DFT results

fluorinated monoclinic HfO2(-111) surface (18.3 F/nm²), surface Hf atom (bonded to 4 F and 4 O; 2.2 Å below the adsorbate-free surface's top heavy atom) beside intact adsorbed trisilylamine, coverage 0.76 per nm²
functional: r²SCAN+rVV10
remark: the surface is metastable, as it has a lower form; a bond of the surface opens
distance from Hf to its nearest bonded F neighbour: 1.90 Å
d_max(Hf–F): 2.22 Å
distance from Hf to its nearest bonded O neighbour: 2.10 Å
d_max(Hf–O): 2.41 Å